Calculated properties

CoPdNi (P3m1)
functional: PBE
lattice parameter along the a axis: 2.632 angstrom
cell length c: 6.295 angstrom
volumetric mass density: 9.849 g/cm3
⟨d_NN⟩: 2.508 angstrom
separation of the closest pair of atoms: 2.446 angstrom